amorphous InGaZnO4 (cooled at 3 K/ps), O atom (bonded to 1 In, 1 Ga and 1 Zn; 2.98 Å from the defect) at an O vacancy holding one H (charge -1; as H on metal; the missing O was bonded to 2 In and 1 Zn; nearest metals Zn at 1.4 Å, Ga at 1.5 Å, In at 2.4 Å, Zn at 2.9 Å and Zn at 3.5 Å) by HSE06 on r²SCAN geometries (remark: such values missed their lab check; a learned potential made the glass; metals trap two of the electrons, and in HSE06 such forms are almost never as stable as charge +1) => nuclear quadrupole coupling constant C_Q of ¹⁷O 4.29 MHz